DFT results

r2SCAN+rVV10 predicts that ZrO2 in the tetragonal P42/nmc structure with Ca replacing 6.25% of the cations, charge-balanced by vacancies on 3.12% of the O sites (lattice-matched to the polar phase's (001) plane under 0% biaxial strain, own minimum-energy orientation, cation disorder from a single Zr30Ca2O62 SQS) (remark: the tetragonal cell is distorted, and is tetragonal only on average) has an effective coordination number (ECN) of Ca of 6.9, a mean bond length around Ca of 2.377 angstrom, an effective coordination number (ECN) of Zr of 6.7, a mean bond length around Zr of 2.157 angstrom, an effective coordination number (ECN) of O of 3.5 and a mean bond length around O of 2.166 angstrom.